Simulation summary

Formula & System & Method & Remark & E(+2/+1) − E$_V$, with E$_V$ of amorphous InGa$_3$Zn$_2$O$_8$ [eV] \\
\hline
Ga vacancy near the interface of amorphous Al$_2$O$_3$ on amorphous InGa$_3$Zn$_2$O$_8$ & 2.2 Å from interface 1 on the amorphous InGa$_3$Zn$_2$O$_8$ side & HSE06 & one site in one model; the glass itself may hold the carrier; this method missed its lab check & 0.79 \\
V_O with added N near the a-HfO$_2$/a-InGa$_3$Zn$_2$O$_8$ interface & 5.8 Å from interface 1 on the amorphous HfO$_2$ side & HSE06 & one site in one model; one charge is only metastable; includes a wider rearrangement of the stack; this method missed its lab check & 3.02 \\